Simulation summary

[HSE06 on r2SCAN geometries] am-Ga2O3, Ga atom (bonded to 4 O; 3.34 Å from the defect) at interstitial H (charge -1; as H on metal; nearest metals Ga at 1.7 Å, Ga at 1.9 Å, Ga at 2.8 Å, Ga at 3.2 Å and Ga at 3.3 Å) (remark: such values missed their lab check; a learned potential made the glass; usually not the lowest form at this charge): ⁷¹Ga quadrupolar coupling constant C_Q = -21.4 MHz
[HSE06 on r2SCAN geometries] amorphous oxide with a metal composition of In:Ga:Zn = 1:2:1, Ga atom (with a share of the trapped electrons; neighbours O at 1.89, 1.92 and 1.95 Å; nearest metal Ga at 2.46 Å; 4.03 Å from the defect) at interstitial H (charge -1; as a hydroxyl; nearest metals In at 2.7 Å, In at 2.9 Å, Ga at 3.1 Å, Ga at 3.2 Å and In at 3.2 Å) (remark: such values missed their lab check; a learned potential made the glass; metals trap two of the electrons, and in HSE06 such forms are almost never as stable as charge +1; includes a lasting rearrangement of the glass): ⁷¹Ga quadrupolar coupling constant C_Q = -27.5 MHz, electric-field-gradient (EFG) asymmetry η = 0.65
[HSE06 on r2SCAN geometries] amorphous Ga-Zn oxide (Ga:Zn = 5:1), Ga atom (bonded to 5 O at 1.84 to 2.08 Å), defect-free, quenched sample 7 (remark: such values missed their lab check; a learned potential made the glass): ⁷¹Ga quadrupolar coupling constant C_Q = 23.3 MHz
[LAK on r2SCAN geometries] a-Ga-Zn-O (cation ratio Ga:Zn = 2:1), Ga atom (bonded to 5 O; 3.75 Å from the defect) at an O vacancy holding two H (charge 0; as two H on metals; the missing O was bonded to 2 Ga and 1 Zn; nearest metals Ga at 1.7 Å, Ga at 1.9 Å, Zn at 2.0 Å, Zn at 3.0 Å and Ga at 3.1 Å) (remark: such values missed their lab check; a learned potential made the glass): ⁷¹Ga quadrupolar coupling constant C_Q = 14.1 MHz
[LAK on r2SCAN geometries] amorphous Ga-Zn oxide (Ga:Zn = 1:1), Ga atom (bonded to 4 O; 3.72 Å from the defect) at interstitial H (charge -1; as H on metal; nearest metals Zn at 1.7 Å, Ga at 1.8 Å, Zn at 3.1 Å, Zn at 3.2 Å and Ga at 3.2 Å) (remark: such values missed their lab check; a learned potential made the glass; usually not the lowest form at this charge): ⁷¹Ga quadrupolar coupling constant C_Q = 27.2 MHz
[r²SCAN] amorphous In-Ga-Zn oxide (In:Ga:Zn = 1:4:1), Ga atom (bonded to 4 O; 2.81 Å from the defect) at interstitial H (charge -1; as a hydroxyl; nearest metals Zn at 2.3 Å, Ga at 2.3 Å, In at 2.5 Å, Ga at 2.8 Å and Ga at 3.0 Å) (remark: such values missed their lab check; a learned potential made the glass; metals trap two of the electrons, and in HSE06 such forms are almost never as stable as charge +1): ⁷¹Ga quadrupolar coupling constant C_Q = -12.5 MHz, electric-field-gradient (EFG) asymmetry η = 0.88
[LAK on r2SCAN geometries] a-In-Ga-O (cation ratio In:Ga = 1:2), Ga atom (bonded to 4 O; 3.53 Å from the defect) at an O vacancy with one H 2.7 Å away (charge -1; as H on metal; the missing O was bonded to 1 In and 2 Ga; the metals nearest to the vacant site are Ga at 0.8 Å, In at 2.3 Å, Ga at 2.8 Å, Ga at 3.2 Å and Ga at 3.5 Å) (remark: such values missed their lab check; a learned potential made the glass; metals trap two of the electrons, and in HSE06 such forms are almost never as stable as charge +1): ⁷¹Ga quadrupolar coupling constant C_Q = 15.1 MHz
[HSE06 on r2SCAN geometries] a-In-Ga-O (cation ratio In:Ga = 1:5), Ga atom (bonded to 4 O at 1.82 to 1.87 Å) (the highest in coupling of 3 such), pristine structure from quench run 4 (remark: such values missed their lab check; a learned potential made the glass): ⁷¹Ga quadrupolar coupling constant C_Q = 19.3 MHz